At the r2SCAN level, AlPd$_{3}$ [#221] shows an a-axis lattice constant of 3.872 angstrom, a calculated density of 9.905 g/cm3 and an average nearest-neighbor distance of 2.738 angstrom.
According to HISS, MgPt$_{2}$Zn$_{3}$ [#191] has a bulk elastic modulus of 126 GPa.
At the rev-vdW-DF2 level, TaTiZnGa [#119] shows a V/N of 15.7 Å³/atom.
At the PBEsol level, Zr$_{2}$V$_{2}$CN [#10] shows an electron-phonon resistivity at 300 K of 39.6 micro-ohm cm.
At the r2SCAN level, Cu$_{2}$HgGeS$_{2}$Te$_{2}$ [#42] (remark: without LO-TO splitting) shows a highest optical phonon frequency at Γ of 315 cm^-1.
According to mTASK, TaIrSn [F-43m] has a hole effective mass (harmonic mean over directions) of 0.637 mₑ.
According to PBEsol, NbRuFe$_{4}$ [#216] has a formation enthalpy of -0.10 eV per atom.
At the r2SCAN level, Sr$_{9}$P$_{5}$N [#8] (remark: doubtful) shows a hole effective mass (harmonic mean over directions) of 0.933 mₑ.